Calculated properties

compound	case	theory	remark	quadrupole coupling C_Q of ¹⁷O [MHz]
InGaZnO4 (amorphous, low density, 5.53 g/cm³)	O atom (bonded to 1 In, 1 Ga and 1 Zn; to 2 In, 1 Ga and 1 Zn without the defect; 2.19 Å from the defect) at an O vacancy holding one H (charge +1; as H on metal; the missing O was bonded to 2 In and 1 Ga; nearest metals In at 2.1 Å, In at 2.2 Å, Ga at 2.9 Å, Zn at 3.8 Å and Zn at 4.1 Å)	HSE06 on r2SCAN geometries	such values missed their lab check; a learned potential made the glass	4.61